r²SCAN run on tetragonal Cs2MnF5 (P4/mmm, tetragonal) finished: calculated density = 3.98 g/cm³, signed distance to the hull of all other phases (positive above) = -36 meV/atom, atomization energy per atom = 4.16 eV atom⁻¹
r²SCAN run on hexagonal GdZnGe (P6_3/mmc, hexagonal) finished: calculated density = 7.94 g/cm³, signed distance to the hull of all other phases (positive above) = -87 meV/atom, atomization energy per atom = 3.87 eV atom⁻¹, total DOS at the Fermi energy = 0.19 per eV per atom
r²SCAN run on orthorhombic calcium acetylide (Pnma, orthorhombic) finished: calculated density = 2.21 g/cm³, signed distance to the hull of all other phases (positive above) = 99 meV/atom, atomization energy per atom = 5.90 eV atom⁻¹; vs measured: CaC2 (C11 tetragonal, I4/mmm): density = 2.22 g/cm³
r2SCAN+rVV10 run on tetragonal CsLiF2 (P4/nmm, tetragonal) finished: calculated density = 4.53 g/cm³, atomization energy per atom = 4.06 eV atom⁻¹
r²SCAN run on monoclinic Mg7Pd (C2/m, monoclinic) finished: calculated density = 2.82 g/cm³, signed distance to the hull of all other phases (positive above) = 36 meV/atom, atomization energy per atom = 2.19 eV atom⁻¹, total DOS at the Fermi energy = 0.27 per eV per atom
r2SCAN+U run on Li6Mn5O12 (C2/m) finished: calculated density = 3.85 g/cm³
r²SCAN run on tetragonal RaTi2As2O (P4/mmm, tetragonal) finished: calculated density = 6.49 g/cm³, signed distance to the hull of all other phases (positive above) = -53 meV/atom, atomization energy per atom = 5.01 eV atom⁻¹, total DOS at the Fermi energy = 0.08 per eV per atom
r²SCAN run on orthorhombic Cs2Cd3S4 (Ibam, orthorhombic) finished: calculated density = 4.52 g/cm³, signed distance to the hull of all other phases (positive above) = -37 meV/atom, atomization energy per atom = 2.89 eV atom⁻¹
r²SCAN run on orthorhombic Lu3TaO7 (Amm2, orthorhombic) finished: calculated density = 9.63 g/cm³, signed distance to the hull of all other phases (positive above) = 45 meV/atom, atomization energy per atom = 7.30 eV atom⁻¹
r²SCAN run on hexagonal ScCuGe (P-6m2, hexagonal) finished: calculated density = 6.14 g/cm³, signed distance to the hull of all other phases (positive above) = 60 meV/atom, atomization energy per atom = 4.58 eV atom⁻¹, total DOS at the Fermi energy = 0.22 per eV per atom
r2SCAN+U run on CoF (P1) finished: calculated density = 4.82 g/cm³, signed distance to the hull of all other phases (positive above) = 559 meV/atom
r²SCAN run on CaCdP8 (P1) finished: calculated density = 3.02 g/cm³, signed distance to the hull of all other phases (positive above) = 12 meV/atom, atomization energy per atom = 3.39 eV atom⁻¹